Computed values

crystal & theory & remark & total energy per atom referenced to the 2H (trigonal prismatic) polymorph [meV atom⁻¹] \\
\hline
rhombohedral WS2 & LDA & doubtful: it includes the strain energy of another functional's geometry & 1.27 \\